{"formula": "amorphous In-Ga-Zn oxide (In:Ga:Zn = 1:4:1)", "case": "O atom (bonded to 1 In and 2 Ga; 3.55 Å from the defect) at interstitial H (charge +1; as a hydroxyl; nearest metals Ga at 2.4 Å, Ga at 2.4 Å, Ga at 2.8 Å, Zn at 2.9 Å and Ga at 3.0 Å)", "xc": "HSE06 on r²SCAN geometries", "remark": "such values missed their lab check; a learned potential made the glass", "C_Q (e²qQ/h) of ¹⁷O [MHz]": 6.31}
{"formula": "amorphous In-Ga-Zn-O (In:Ga:Zn = 4:1:1)", "case": "O atom (bonded to 3 In and 1 Zn at 2.15 to 2.24 Å), no defects, quench #6", "xc": "r2SCAN", "remark": "such values missed their lab check; a learned potential made the glass", "C_Q (e²qQ/h) of ¹⁷O [MHz]": -0.93, "asymmetry parameter η of the electric field gradient tensor": 0.43}
{"formula": "amorphous In-Ga-Zn-O (In:Ga:Zn = 3:2:1)", "case": "O atom (bonded to 1 In and 2 Zn; 3.25 Å from the defect) at interstitial H (charge -1; as H on metal; nearest metals Ga at 1.6 Å, In at 2.3 Å, Zn at 2.7 Å, In at 2.8 Å and In at 3.3 Å)", "xc": "HSE06 on r²SCAN geometries", "remark": "such values missed their lab check; a learned potential made the glass; usually not the lowest form at this charge", "C_Q (e²qQ/h) of ¹⁷O [MHz]": 6.49}
{"formula": "amorphous In-Ga mixed oxide with a molar In-to-Ga ratio of 1:2", "case": "O atom (bonded to 1 In and 2 Ga; 1.67 Å from the defect) at interstitial H (charge -1; as a hydroxyl; nearest metals Ga at 2.4 Å, In at 2.6 Å, Ga at 2.7 Å, Ga at 2.8 Å and Ga at 3.1 Å)", "xc": "HSE06 on r²SCAN geometries", "remark": "such values missed their lab check; a learned potential made the glass; metals trap two of the electrons, and in HSE06 such forms are almost never as stable as charge +1; includes a lasting rearrangement of the glass", "C_Q (e²qQ/h) of ¹⁷O [MHz]": -3.99}
{"formula": "amorphous In-Ga-Zn-O (In:Ga:Zn = 2:1:1)", "case": "O atom (bonded to 1 In and 2 Ga at 1.80 to 2.20 Å), no defects, quench #8", "xc": "HSE06 on r²SCAN geometries", "remark": "such values missed their lab check; a learned potential made the glass; the sign means little, as η is near 1", "C_Q (e²qQ/h) of ¹⁷O [MHz]": 4.95}
{"formula": "amorphous Ga-Zn mixed oxide with a molar Ga-to-Zn ratio of 5:1", "case": "O atom (bonded to 3 Ga; to 2 Ga and 1 Zn without the defect; 3.33 Å from the defect) at an O vacancy with two H 2.7 and 4.2 Å away (charge +2; as one H on metal and a hydroxyl; the missing O was bonded to 3 Ga; the metals nearest to the vacant site are Ga at 2.0 Å, Ga at 2.1 Å, Ga at 2.4 Å, Ga at 2.8 Å and Ga at 3.4 Å)", "xc": "LAK on r²SCAN geometries", "remark": "such values missed their lab check; a learned potential made the glass", "C_Q (e²qQ/h) of ¹⁷O [MHz]": 4.97}
{"formula": "amorphous In-Ga-Zn-O (In:Ga:Zn = 10:1:1)", "case": "O atom (bonded to 3 In; 2.72 Å from the defect) at an O vacancy holding one H (charge -1; as H on metal; the missing O was bonded to 4 In; nearest metals In at 1.7 Å, In at 1.9 Å, In at 2.6 Å, In at 2.6 Å and In at 4.0 Å)", "xc": "r2SCAN", "remark": "such values missed their lab check; a learned potential made the glass; it may ionize in a larger cell; metals trap two of the electrons, and in HSE06 such forms are almost never as stable as charge +1", "C_Q (e²qQ/h) of ¹⁷O [MHz]": 4.37, "asymmetry parameter η of the electric field gradient tensor": 0.60}
{"formula": "amorphous Ga-Zn mixed oxide with a molar Ga-to-Zn ratio of 2:1", "case": "O atom (bonded to 2 Ga and 1 Zn at 1.83 to 1.93 Å) (the lower in coupling of 2 such), no defects, quench #8", "xc": "HSE06 on r²SCAN geometries", "remark": "such values missed their lab check; a learned potential made the glass", "C_Q (e²qQ/h) of ¹⁷O [MHz]": 4.89}
{"formula": "amorphous In2O3", "case": "O atom (bonded to 4 In at 2.21 to 2.38 Å), defect-free, quenched sample 6", "xc": "r2SCAN", "remark": "such values missed their lab check; a learned potential made the glass", "C_Q (e²qQ/h) of ¹⁷O [MHz]": 2.91, "asymmetry parameter η of the electric field gradient tensor": 0.49}
{"formula": "amorphous In-Ga mixed oxide with a molar In-to-Ga ratio of 1:1", "case": "O atom (bonded to 2 In and 2 Ga at 1.92 to 2.17 Å), no defects, quench #6", "xc": "r2SCAN", "remark": "such values missed their lab check; a learned potential made the glass; the sign means little, as η is near 1", "C_Q (e²qQ/h) of ¹⁷O [MHz]": -1.88, "asymmetry parameter η of the electric field gradient tensor": 0.91}
{"formula": "amorphous Ga-Zn mixed oxide with a molar Ga-to-Zn ratio of 1:5", "case": "O atom (bonded to 1 Ga and 3 Zn; 2.86 Å from the defect) at interstitial H (charge -1; as H on metal; nearest metals Zn at 1.8 Å, Zn at 1.8 Å, Zn at 2.6 Å, Zn at 2.8 Å and Zn at 2.8 Å)", "xc": "LAK on r²SCAN geometries", "remark": "such values missed their lab check; a learned potential made the glass; usually not the lowest form at this charge", "C_Q (e²qQ/h) of ¹⁷O [MHz]": -2.32}
{"formula": "amorphous In-Zn mixed oxide with a molar In-to-Zn ratio of 1:3", "case": "O atom (bonded to 2 In and 2 Zn; 2.61 Å from the defect) at interstitial H (charge -1; as a hydroxyl; nearest metals Zn at 2.4 Å, Zn at 2.7 Å, Zn at 2.7 Å, In at 2.8 Å and In at 2.9 Å)", "xc": "HSE06 on r²SCAN geometries", "remark": "such values missed their lab check; a learned potential made the glass; it may ionize in a larger cell; metals trap two of the electrons, and in HSE06 such forms are almost never as stable as charge +1; includes a lasting rearrangement of the glass", "C_Q (e²qQ/h) of ¹⁷O [MHz]": 2.84}